DFT results

| Formula | Space group | Method | Result |
|---|---|---|---|
| CaSbO2I | P21/m | r²SCAN shifted to the HSE06 gap | static refractive index n(0) 2.10; optical permittivity ε_opt 4.43; refractive index at 589 nm 2.18; birefringence Δn at long wavelengths 0.093; birefringence at a wavelength of 589 nm 0.112; Abbe number Vd 20 |
| ZrTi4Ru5 | P4/mmm | r2SCAN | imaginary part of the dielectric constant due to interband transitions at 0.5 eV 18; imaginary part of the dielectric constant due to interband transitions at 0.75 eV 23; imaginary part of the dielectric constant due to interband transitions at 1 eV 20; imaginary part of the dielectric constant due to interband transitions at 1.25 eV 19; imaginary part of the dielectric constant due to interband transitions at 1.5 eV 21; imaginary part of the dielectric constant due to interband transitions at 2 eV 35 |